Simulation summary

With HISS, we obtain for NbTiSSe3 [P3m1] a density of states within about 0.2 eV of the Fermi energy of 0.357 states/eV per atom.
Calculations on AlCo3 [I4/mmm, tetragonal] with r2SCAN yield a volume per atom of 11.3 Å3/atom.
Calculations on ScBiS3 [P21/m] with HSE06 yield a mean interatomic distance between scandium and its 6 nearest neighbouring atoms of 2.590 Å.
With PBEsol, we obtain for HfZr2VN4 [P3m1] a density of states within about 0.2 eV of the Fermi energy of 0.522 states/eV per atom, a Hill-averaged shear modulus G_H of 138.1 GPa, an E_VRH of 354.8 GPa, an elastic tensor component C11 of 484.4 GPa, an elastic tensor component C12 of 154.9 GPa and an elastic tensor component C13 of 163.0 GPa.
Calculations on Zn2YGe [P4/mmm, tetragonal] with r2SCAN yield a formation energy per atom of -0.43 eV/atom.
With HSE06, we obtain for Ba2GeAl [R3m, rhombohedral] a formation energy per atom of -0.43 eV/atom.
With SG4, we obtain for MgAuCuGa [F-43m] an elastic tensor component C44 of 52.78 GPa and a ν (Hill average) of 0.415.
Calculations on eta-Sn4Au [Ccce, orthorhombic] (-0.8% (001) biaxial strain) with MACE-MPA-0 (machine-learned potential) yield a lowest zone-centre optic mode frequency (negative when imaginary) of 13.71 cm⁻¹.
Calculations on full-Heusler MnRh2Sb [Fm-3m] with PBEsol yield a density of states within about 0.2 eV of the Fermi energy of 0.989 states/eV per atom, a mean carrier speed at the Fermi energy of 2.995 10⁵ m/s, a spin polarisation near the Fermi level of -38.10 % and a maximum spin magnetic moment on a single atom of 3.834 μ_B.
Calculations on InVZrC [P-3m1, trigonal] with r2SCAN yield a bulk resistivity at room temperature of 46.5 μΩ cm.
Calculations on Cs4AuHCl2 [P2/m] with r2SCAN (remark: doubtful) yield a hole effective mass (harmonic mean over directions) of 4.618 mₑ.
Calculations on Cu3Ag [P-6m2] with HISS yield a lowest zone-centre optic mode frequency (negative when imaginary) of 54.27 cm⁻¹.